First-principles data

crystal	symmetry	case	theory	result
monoclinic Sn4SeS3	Pm	T = 300 K	r2SCAN+rVV10	lattice thermal conductivity 1.9 W/m-K; κ_L (isotopically pure) 2.0 W/m-K; lattice thermal conductivity including grain-boundary scattering (100 nm grains) 1.5 W/m-K; thermal diffusivity of the lattice 1.2 mm²/s; isochoric volumetric heat capacity 1.57 MJ/(m³ K); heat-capacity-weighted relative anharmonic linewidth (% of phonon frequency) 2.2
monoclinic LaSc3S6	P21/m	T = 300 K	DFT-r2SCAN	phononic part of the thermal conductivity for heat flow along the crystallographic a axis 1.9 W/m-K; phonon thermal conductivity along b 4.3 W/m-K; phonon thermal conductivity parallel to c 2.9 W/m-K
GeRuS	Pmn21	at 300 K	DFT-r2SCAN	lattice thermal conductivity 16 W/m-K; κ_L (isotopically pure) 17 W/m-K; lattice thermal conductivity including grain-boundary scattering (100 nm grains) 7.8 W/m-K; thermal diffusivity of the lattice 6.9 mm²/s; isochoric volumetric heat capacity 2.30 MJ/(m³ K); heat-capacity-weighted relative anharmonic linewidth (% of phonon frequency) 0.48
monoclinic Ca2CuRh3O8	Cm	T = 600 K	DFT-r2SCAN	lattice thermal conductivity 4.5 W/m-K; κ_L (isotopically pure) 4.6 W/m-K; lattice thermal conductivity including grain-boundary scattering (100 nm grains) 3.3 W/m-K; thermal diffusivity of the lattice 1.5 mm²/s; isochoric volumetric heat capacity 3.05 MJ/(m³ K); heat-capacity-weighted relative anharmonic linewidth (% of phonon frequency) 2.1